Simulation summary

cubic Sc2O3 in Ia-3, interstitial Pt by DFT-r2SCAN => Bader charge on Pt for defect charge state q = +4 1.34 e, Bader charge on Pt for defect charge state q = +3 1.01 e, Bader charge on Pt for defect charge state q = +2 0.78 e, Bader charge on Pt for defect charge state q = 0 -0.05 e